Simulation summary

crystal & system & theory & remark & result \\
\hline
GaN (space group P63mc) doped with 2.7×10²¹ cm⁻³ Si (6.25% of the N sublattice) & periodic neutral impurities, r2SCAN lattice of the undoped host, spin-orbit coupling neglected & TASK on r2SCAN geometries & not checked against measurements; the valence band edge is ill-defined & calculated mean energy of the lowest minority-spin impurity band in the gap (above the valence band edge) 0.25 eV; calculated bottom of the lowest minority-spin impurity band in the gap (above the valence band edge) -0.40 eV; calculated top of the lowest minority-spin impurity band in the gap (above the valence band edge) 0.73 eV; filling fraction of the lowest-lying minority-spin impurity band within the gap 100 %; share on Si of the lowest minority-spin impurity band in the gap 22 %; contribution from atoms neighbouring the Si impurity to the lowest-lying minority-spin defect band in the gap 34 % \\
3C polytype of SiC (F-43m) with aluminum substituting for 3.12% of the carbon at a dopant density of 1.5×10²¹ cm⁻³ & periodic neutral impurities, r2SCAN lattice of the undoped host, spin-orbit coupling neglected & TASK on r2SCAN geometries & not checked against measurements; the valence band edge is ill-defined & calculated mean energy of the lowest minority-spin impurity band in the gap (above the valence band edge) 1.11 eV; calculated bottom of the lowest minority-spin impurity band in the gap (above the valence band edge) 0.96 eV; calculated top of the lowest minority-spin impurity band in the gap (above the valence band edge) 1.61 eV; filling fraction of the lowest-lying minority-spin impurity band within the gap 96 %; share on Al of the lowest minority-spin impurity band in the gap 20 %; contribution from atoms neighbouring the Al impurity to the lowest-lying minority-spin defect band in the gap 33 % \\
4H polytype of SiC (P6₃mc) with gallium substituted for 2.08% of its carbon atoms (1.0×10²¹ dopants per cm³) & ordered array of neutral impurities on hexagonal (h) sites, 4 nearest-neighbor Si, pure host's r2SCAN lattice, local symmetry 3m, spin-orbit coupling neglected & r2SCAN meta-GGA & not checked against measurements; another form is close in energy, and other methods may prefer it; the valence band edge is ill-defined & calculated mean energy of the lowest minority-spin impurity band in the gap (above the valence band edge) 0.70 eV; calculated bottom of the lowest minority-spin impurity band in the gap (above the valence band edge) 0.68 eV; calculated top of the lowest minority-spin impurity band in the gap (above the valence band edge) 0.72 eV; filling fraction of the lowest-lying minority-spin impurity band within the gap 100 %; share on Ga of the lowest minority-spin impurity band in the gap 30 %; contribution from atoms neighbouring the Ga impurity to the lowest-lying minority-spin defect band in the gap 25 % \\
4H polytype of SiC (P6₃mc) with gallium substituted for 6.25% of its carbon atoms (3.0×10²¹ dopants per cm³) & ordered array of neutral impurities on hexagonal (h) sites, 4 nearest-neighbor Si, pure host's r2SCAN lattice, local symmetry 3m, spin-orbit coupling neglected & LAK on r2SCAN geometries & not checked against measurements; another form is close in energy, and other methods may prefer it; the valence band edge is ill-defined & calculated mean energy of the lowest minority-spin impurity band in the gap (above the valence band edge) 0.17 eV; calculated bottom of the lowest minority-spin impurity band in the gap (above the valence band edge) -0.55 eV; calculated top of the lowest minority-spin impurity band in the gap (above the valence band edge) 0.81 eV; filling fraction of the lowest-lying minority-spin impurity band within the gap 100 %; share on Ga of the lowest minority-spin impurity band in the gap 29 %; contribution from atoms neighbouring the Ga impurity to the lowest-lying minority-spin defect band in the gap 31 % \\
4H polytype of SiC (P6₃mc) with aluminum substituted for 6.25% of its carbon atoms (3.0×10²¹ dopants per cm³) & ordered array of neutral impurities on hexagonal (h) sites, 4 nearest-neighbor Si, pure host's r2SCAN lattice, local symmetry 3m, spin-orbit coupling neglected & r2SCAN meta-GGA & not checked against measurements; another form is close in energy, and other methods may prefer it & calculated mean energy of the lowest minority-spin impurity band in the gap (above the valence band edge) 0.49 eV; calculated bottom of the lowest minority-spin impurity band in the gap (above the valence band edge) -0.18 eV; calculated top of the lowest minority-spin impurity band in the gap (above the valence band edge) 1.07 eV; filling fraction of the lowest-lying minority-spin impurity band within the gap 100 %; share on Al of the lowest minority-spin impurity band in the gap 20 %; contribution from atoms neighbouring the Al impurity to the lowest-lying minority-spin defect band in the gap 35 % \\
4H polytype of SiC (P6₃mc) with nitrogen substituted for 2.08% of its silicon atoms (1.0×10²¹ dopants per cm³) & ordered array of neutral impurities on hexagonal (h) sites, 4 nearest-neighbor C, pure host's r2SCAN lattice, local symmetry 3m, spin-orbit coupling neglected & HSE06 on r2SCAN geometries & not checked against measurements; another form is close in energy, and other methods may prefer it & calculated mean energy of the lowest minority-spin impurity band in the gap (above the valence band edge) 0.31 eV; calculated bottom of the lowest minority-spin impurity band in the gap (above the valence band edge) 0.29 eV; calculated top of the lowest minority-spin impurity band in the gap (above the valence band edge) 0.51 eV; filling fraction of the lowest-lying minority-spin impurity band within the gap 100 %; share on N of the lowest minority-spin impurity band in the gap 22 %; contribution from atoms neighbouring the N impurity to the lowest-lying minority-spin defect band in the gap 25 % \\
4H-SiC (space group P6₃mc) with 1.56% of the C atoms replaced by Al (7.6×10²⁰ cm⁻³) & ordered array of neutral impurities on hexagonal (h) sites, 4 nearest-neighbor Si, pure host's r2SCAN lattice, local symmetry 3m, spin-orbit coupling neglected & LAK on r2SCAN geometries & not checked against measurements; another form is close in energy, and other methods may prefer it & calculated mean energy of the lowest minority-spin impurity band in the gap (above the valence band edge) 1.07 eV; calculated bottom of the lowest minority-spin impurity band in the gap (above the valence band edge) 1.03 eV; calculated top of the lowest minority-spin impurity band in the gap (above the valence band edge) 1.08 eV; filling fraction of the lowest-lying minority-spin impurity band within the gap 100 %; share on Al of the lowest minority-spin impurity band in the gap 20 %; contribution from atoms neighbouring the Al impurity to the lowest-lying minority-spin defect band in the gap 31 % \\
4H-SiC (space group P6₃mc) with 1.56% of the Si atoms replaced by N (7.6×10²⁰ cm⁻³) & neutral dopants periodically arranged on quasi-cubic sites (4 C neighbors, C_s symmetry), undoped lattice constants from r2SCAN, SOC omitted & TASK on r2SCAN geometries & not checked against measurements; another form is close in energy, and other methods may prefer it & calculated mean energy of the lowest minority-spin impurity band in the gap (above the valence band edge) 0.21 eV; calculated bottom of the lowest minority-spin impurity band in the gap (above the valence band edge) 0.06 eV; calculated top of the lowest minority-spin impurity band in the gap (above the valence band edge) 0.40 eV; filling fraction of the lowest-lying minority-spin impurity band within the gap 100 %; share on N of the lowest minority-spin impurity band in the gap 18 %; contribution from atoms neighbouring the N impurity to the lowest-lying minority-spin defect band in the gap 26 % \\
3C polytype of SiC (F-43m) with indium substituting for 3.7% of the carbon at a dopant density of 1.8×10²¹ cm⁻³ & periodic neutral impurities, r2SCAN lattice of the undoped host, spin-orbit coupling neglected & r2SCAN meta-GGA & not checked against measurements & calculated mean energy of the lowest minority-spin impurity band in the gap (above the valence band edge) 1.32 eV; calculated bottom of the lowest minority-spin impurity band in the gap (above the valence band edge) 0.88 eV; calculated top of the lowest minority-spin impurity band in the gap (above the valence band edge) 2.35 eV; filling fraction of the lowest-lying minority-spin impurity band within the gap 97 %; share on In of the lowest minority-spin impurity band in the gap 34 %; contribution from atoms neighbouring the In impurity to the lowest-lying minority-spin defect band in the gap 29 % \\
3C polytype of SiC (F-43m) with gallium substituting for 3.7% of the carbon at a dopant density of 1.8×10²¹ cm⁻³ & periodic neutral impurities, r2SCAN lattice of the undoped host, spin-orbit coupling neglected & r2SCAN meta-GGA & not checked against measurements; the valence band edge is ill-defined & calculated mean energy of the lowest minority-spin impurity band in the gap (above the valence band edge) 0.61 eV; calculated bottom of the lowest minority-spin impurity band in the gap (above the valence band edge) 0.15 eV; calculated top of the lowest minority-spin impurity band in the gap (above the valence band edge) 1.68 eV; filling fraction of the lowest-lying minority-spin impurity band within the gap 95 %; share on Ga of the lowest minority-spin impurity band in the gap 33 %; contribution from atoms neighbouring the Ga impurity to the lowest-lying minority-spin defect band in the gap 29 % \\